Calculated properties

SrTiPt (P4/nmm, tetragonal) (on the lattice of SrHfPt) was studied in PBEsol, where its ρab (phonon-limited, 300 K) equals 22.57 uOhm cm, its c-axis electron-phonon resistivity at room temperature equals 203.8 uOhm cm, its EPC constant λ equals 0.297 and its mean free path of electrons at room temperature equals 5.651 nm.

VRh2Ir (P4/mmm, tetragonal) was studied in r2SCAN, where its ρab (phonon-limited, 300 K) equals 10.37 uOhm cm, its c-axis electron-phonon resistivity at room temperature equals 9.797 uOhm cm, its EPC constant λ equals 0.280 and its mean free path of electrons at room temperature equals 11.02 nm.

Within r2SCAN, Sc2PSe (P4/mmm, tetragonal) (on the lattice of Sc2AsSe) is found to have a ρab (phonon-limited, 300 K) of 22.41 uOhm cm, a c-axis electron-phonon resistivity at room temperature of 21.95 uOhm cm, an EPC constant λ of 0.335 and a mean free path of electrons at room temperature of 6.987 nm.

Mo2SnC (P-6m2, hexagonal) (on the lattice of Mo2GaC) was studied in r2SCAN, where its ρab (phonon-limited, 300 K) equals 26.76 uOhm cm, its c-axis electron-phonon resistivity at room temperature equals 43.23 uOhm cm, its EPC constant λ equals 1.067 and its mean free path of electrons at room temperature equals 2.587 nm.

Within r2SCAN, MgNi2Ga (P6_3/mmc, hexagonal) is found to have a ρab (phonon-limited, 300 K) of 9.265 uOhm cm, a c-axis electron-phonon resistivity at room temperature of 16.81 uOhm cm, an EPC constant λ of 0.324 and a mean free path of electrons at room temperature of 9.450 nm.

Within r2SCAN, V4SiC2S (P-6m2, hexagonal) (on the lattice of Ti4SiC2S) is found to have a ρab (phonon-limited, 300 K) of 60.30 uOhm cm, a c-axis electron-phonon resistivity at room temperature of 145.0 uOhm cm, an EPC constant λ of 0.892 and a mean free path of electrons at room temperature of 1.705 nm.

Within r2SCAN, Ta4Nb3 (R-3m, rhombohedral) is found to have a ρab (phonon-limited, 300 K) of 19.48 uOhm cm, a c-axis electron-phonon resistivity at room temperature of 20.03 uOhm cm, an EPC constant λ of 1.156 and a mean free path of electrons at room temperature of 2.698 nm.

Within r2SCAN, Zr6CN5 (R32) (on the lattice of Nb6CN5) is found to have a ρab (phonon-limited, 300 K) of 65.08 uOhm cm, a c-axis electron-phonon resistivity at room temperature of 36.17 uOhm cm, an EPC constant λ of 0.979 and a mean free path of electrons at room temperature of 2.262 nm.